Simulation summary

Q: What does BEEF-vdW give for neutral Sc_Zn in tetragonal GaSc3Zn2 (P4/mmm, #123) (24-atom cell)?
A: The density of states within about 0.4 eV of the Fermi energy is 0.984 states/eV per atom.